DFT results

Within DFT (r2SCAN), a free-standing 0.58 nm diameter [10-10] nanowire of NbSi2 (P6222) (15 atoms per repeat, as Nb5Si10) is found to have a proportion of bulk bonds up to 3.14 Å long missing from the unrelaxed as-cut structure of 40 % and an undercoordinated atom fraction (as cut, before relaxation) of 100 %.